{"compound": "1T-nickel ditelluride", "space_group": "P-3m1", "system": "(10-10) slab, 10.0 Å thick film", "method": "DFT-PBEsol", "mean distance to the nearest neighbour [Å]": 2.501, "distance between the film's outermost nuclei [Å]": 8.626, "shortest distance between two atoms [Å]": 2.497}
{"compound": "Al1 N2 Sc1", "space_group": "P3m1", "system": "(11-20) slab, 8.3 Å thick film", "method": "DFT-PBEsol", "mean distance to the nearest neighbour [Å]": 1.902, "distance between the film's outermost nuclei [Å]": 6.898, "shortest distance between two atoms [Å]": 1.811}
{"compound": "Se1 Te4 Zn5", "space_group": "R3m", "system": "(11-20) slab, 8.5 Å thick film", "method": "DFT (r2SCAN)", "mean distance to the nearest neighbour [Å]": 2.540, "distance between the film's outermost nuclei [Å]": 6.958, "shortest distance between two atoms [Å]": 2.386}
{"compound": "tellurium", "space_group": "Cmmm", "system": "(1 0 0) slab, 9.0 Å thick film", "method": "DFT-PBEsol", "mean distance to the nearest neighbour [Å]": 3.087, "distance between the film's outermost nuclei [Å]": 6.405, "shortest distance between two atoms [Å]": 3.087}
{"compound": "As1 In3 P2", "space_group": "I4/mmm", "system": "(1 0 0) slab, 3.9 Å thick film", "method": "DFT (r2SCAN)", "mean distance to the nearest neighbour [Å]": 2.557, "distance between the film's outermost nuclei [Å]": 2.630, "shortest distance between two atoms [Å]": 2.525}
{"compound": "B1 In1 P2", "space_group": "P3m1", "system": "(11-20) slab, 7.3 Å thick film", "method": "DFT-PBE", "mean distance to the nearest neighbour [Å]": 2.100, "distance between the film's outermost nuclei [Å]": 6.396, "shortest distance between two atoms [Å]": 1.910}
{"compound": "As2 Cr2 I2 V1", "space_group": "C2/m", "system": "(0 0 1) slab, 18.4 Å thick film", "method": "DFT-PBEsol", "mean distance to the nearest neighbour [Å]": 2.548, "distance between the film's outermost nuclei [Å]": 15.95, "shortest distance between two atoms [Å]": 2.441}
{"compound": "InBPSb", "space_group": "P3m1", "system": "(11-20) surface, 7.8 Å film", "method": "DFT-PBEsol", "mean distance to the nearest neighbour [Å]": 2.147, "distance between the film's outermost nuclei [Å]": 6.394, "shortest distance between two atoms [Å]": 1.859}
{"compound": "CoPdAs", "space_group": "Pnma", "system": "(001) surface, 10.4 Å film", "method": "DFT-PBE", "mean distance to the nearest neighbour [Å]": 2.394, "distance between the film's outermost nuclei [Å]": 8.850, "shortest distance between two atoms [Å]": 2.279}
{"compound": "bcc iron", "space_group": "Im-3m", "system": "(1 1 1) slab, 7.2 Å thick film", "method": "DFT-PBEsol", "mean distance to the nearest neighbour [Å]": 2.349, "distance between the film's outermost nuclei [Å]": 6.239, "shortest distance between two atoms [Å]": 2.323}
{"compound": "BiSbSeTe2", "space_group": "Cm", "system": "(010) surface, 8.5 Å film", "method": "DFT-PBEsol", "mean distance to the nearest neighbour [Å]": 2.772, "distance between the film's outermost nuclei [Å]": 6.750, "shortest distance between two atoms [Å]": 2.660}
{"compound": "C2 I2 La1 Y1", "space_group": "Cm", "system": "sheet, number of layers: 2", "method": "PBE+D3(BJ)", "mean distance to the nearest neighbour [Å]": 2.302, "height between the outermost atoms [Å]": 17.78, "mean spacing of the layers [Å]": 10.58}